Calculated properties

compound  symmetry  method  remark  top zone-centre optical mode [cm^-1]
Ba2MoO5  #99  DFT-r2SCAN  without LO-TO splitting  772